Computed values

Ti₂Al₅NaO₁₂ [Pbam] | r2SCAN | κL along a at room temperature (BTE, r2SCAN) 4.78 W/m-K | b-axis lattice thermal conductivity at room temperature from the Boltzmann transport equation with r2SCAN 4.05 W/m-K | lattice contribution to the c-axis thermal conductivity at room temperature from Boltzmann transport theory at the r2SCAN level 16.87 W/m-K | cutoff MFP giving half of the total lattice thermal conductivity at room temperature by the BTE with the r2SCAN meta-GGA 11.1 nm | isotope-pure κph at room temperature, averaged over directions (BTE, r2SCAN) 8.64 W/m-K | 4-phonon to total scattering rate ratio for heat-carrying modes (phonon BTE, r2SCAN, 300 K) 8.8 %
LiNb2O5 [Cmcm] | r2SCAN (remark: without scattering by electrons) | κL along a at room temperature (BTE, r2SCAN) 8.86 W/m-K | b-axis lattice thermal conductivity at room temperature from the Boltzmann transport equation with r2SCAN 5.78 W/m-K | lattice contribution to the c-axis thermal conductivity at room temperature from Boltzmann transport theory at the r2SCAN level 6.07 W/m-K | isotope-pure κph at room temperature, averaged over directions (BTE, r2SCAN) 6.91 W/m-K | r2SCAN Boltzmann-transport lattice thermal conductivity κl along the best-conducting direction at room temperature 8.86 W/m-K
MgLi₂GeO₄ [Pmn2₁] | r2SCAN | κL along a at room temperature (BTE, r2SCAN) 24.68 W/m-K | b-axis lattice thermal conductivity at room temperature from the Boltzmann transport equation with r2SCAN 11.63 W/m-K | lattice contribution to the c-axis thermal conductivity at room temperature from Boltzmann transport theory at the r2SCAN level 19.88 W/m-K | cutoff MFP giving half of the total lattice thermal conductivity at room temperature by the BTE with the r2SCAN meta-GGA 52.9 nm | isotope-pure κph at room temperature, averaged over directions (BTE, r2SCAN) 19.72 W/m-K | 4-phonon to total scattering rate ratio for heat-carrying modes (phonon BTE, r2SCAN, 300 K) 3.6 %
InGeSe [R3̄m] | r²SCAN+rVV10 | κL along a at room temperature (BTE, r2SCAN) 16.17 W/m-K | b-axis lattice thermal conductivity at room temperature from the Boltzmann transport equation with r2SCAN 16.17 W/m-K | lattice contribution to the c-axis thermal conductivity at room temperature from Boltzmann transport theory at the r2SCAN level 1.90 W/m-K | cutoff MFP giving half of the total lattice thermal conductivity at room temperature by the BTE with the r2SCAN meta-GGA 92.9 nm | isotope-pure κph at room temperature, averaged over directions (BTE, r2SCAN) 11.93 W/m-K | 4-phonon to total scattering rate ratio for heat-carrying modes (phonon BTE, r2SCAN, 300 K) 13.0 %
CdSiN2 [Pna21] | r2SCAN | κL along a at room temperature (BTE, r2SCAN) 23.93 W/m-K | b-axis lattice thermal conductivity at room temperature from the Boltzmann transport equation with r2SCAN 26.98 W/m-K | lattice contribution to the c-axis thermal conductivity at room temperature from Boltzmann transport theory at the r2SCAN level 28.55 W/m-K | cutoff MFP giving half of the total lattice thermal conductivity at room temperature by the BTE with the r2SCAN meta-GGA 424.4 nm | isotope-pure κph at room temperature, averaged over directions (BTE, r2SCAN) 27.62 W/m-K | 4-phonon to total scattering rate ratio for heat-carrying modes (phonon BTE, r2SCAN, 300 K) 5.7 %
SnP₂Se₆ [R3] | r²SCAN+rVV10 | κL along a at room temperature (BTE, r2SCAN) 2.89 W/m-K | b-axis lattice thermal conductivity at room temperature from the Boltzmann transport equation with r2SCAN 2.89 W/m-K | lattice contribution to the c-axis thermal conductivity at room temperature from Boltzmann transport theory at the r2SCAN level 0.80 W/m-K | cutoff MFP giving half of the total lattice thermal conductivity at room temperature by the BTE with the r2SCAN meta-GGA 46.7 nm | isotope-pure κph at room temperature, averaged over directions (BTE, r2SCAN) 2.23 W/m-K | 4-phonon to total scattering rate ratio for heat-carrying modes (phonon BTE, r2SCAN, 300 K) 6.7 %
Zn₂WO₇Se [P2₁] | r2SCAN | κL along a at room temperature (BTE, r2SCAN) 1.33 W/m-K | b-axis lattice thermal conductivity at room temperature from the Boltzmann transport equation with r2SCAN 1.05 W/m-K | lattice contribution to the c-axis thermal conductivity at room temperature from Boltzmann transport theory at the r2SCAN level 1.01 W/m-K | cutoff MFP giving half of the total lattice thermal conductivity at room temperature by the BTE with the r2SCAN meta-GGA 13.9 nm | isotope-pure κph at room temperature, averaged over directions (BTE, r2SCAN) 1.13 W/m-K | 4-phonon to total scattering rate ratio for heat-carrying modes (phonon BTE, r2SCAN, 300 K) 24.0 %
Mg₂SrP₂ [P3̄m1] | r2SCAN | κL along a at room temperature (BTE, r2SCAN) 8.01 W/m-K | b-axis lattice thermal conductivity at room temperature from the Boltzmann transport equation with r2SCAN 8.01 W/m-K | lattice contribution to the c-axis thermal conductivity at room temperature from Boltzmann transport theory at the r2SCAN level 6.35 W/m-K | cutoff MFP giving half of the total lattice thermal conductivity at room temperature by the BTE with the r2SCAN meta-GGA 51.5 nm | isotope-pure κph at room temperature, averaged over directions (BTE, r2SCAN) 7.56 W/m-K | 4-phonon to total scattering rate ratio for heat-carrying modes (phonon BTE, r2SCAN, 300 K) 4.0 %
In₄Bi₂Se₉ [P3̄c1] | r2SCAN | κL along a at room temperature (BTE, r2SCAN) 0.87 W/m-K | b-axis lattice thermal conductivity at room temperature from the Boltzmann transport equation with r2SCAN 0.87 W/m-K | lattice contribution to the c-axis thermal conductivity at room temperature from Boltzmann transport theory at the r2SCAN level 1.09 W/m-K | cutoff MFP giving half of the total lattice thermal conductivity at room temperature by the BTE with the r2SCAN meta-GGA 22.1 nm | isotope-pure κph at room temperature, averaged over directions (BTE, r2SCAN) 0.95 W/m-K | 4-phonon to total scattering rate ratio for heat-carrying modes (phonon BTE, r2SCAN, 300 K) 8.7 %
SnMg₂S₄ [Pnma] | r2SCAN | κL along a at room temperature (BTE, r2SCAN) 1.92 W/m-K | b-axis lattice thermal conductivity at room temperature from the Boltzmann transport equation with r2SCAN 2.85 W/m-K | lattice contribution to the c-axis thermal conductivity at room temperature from Boltzmann transport theory at the r2SCAN level 3.51 W/m-K | cutoff MFP giving half of the total lattice thermal conductivity at room temperature by the BTE with the r2SCAN meta-GGA 33.6 nm | isotope-pure κph at room temperature, averaged over directions (BTE, r2SCAN) 2.81 W/m-K | 4-phonon to total scattering rate ratio for heat-carrying modes (phonon BTE, r2SCAN, 300 K) 6.4 %
CdCa₃O₄ [Imm2] | r2SCAN | κL along a at room temperature (BTE, r2SCAN) 11.53 W/m-K | b-axis lattice thermal conductivity at room temperature from the Boltzmann transport equation with r2SCAN 18.53 W/m-K | lattice contribution to the c-axis thermal conductivity at room temperature from Boltzmann transport theory at the r2SCAN level 8.79 W/m-K | cutoff MFP giving half of the total lattice thermal conductivity at room temperature by the BTE with the r2SCAN meta-GGA 85.2 nm | isotope-pure κph at room temperature, averaged over directions (BTE, r2SCAN) 13.15 W/m-K | four-phonon contribution to the total scattering rate of heat-carrying phonons at room temperature (r2SCAN) 8.85 %
Mg2ZnN2 [I4/mmm] | r2SCAN | κL along a at room temperature (BTE, r2SCAN) 16.31 W/m-K | b-axis lattice thermal conductivity at room temperature from the Boltzmann transport equation with r2SCAN 16.31 W/m-K | lattice contribution to the c-axis thermal conductivity at room temperature from Boltzmann transport theory at the r2SCAN level 21.00 W/m-K | cutoff MFP giving half of the total lattice thermal conductivity at room temperature by the BTE with the r2SCAN meta-GGA 38.6 nm | isotope-pure κph at room temperature, averaged over directions (BTE, r2SCAN) 19.03 W/m-K | 4-phonon to total scattering rate ratio for heat-carrying modes (phonon BTE, r2SCAN, 300 K) 6.6 %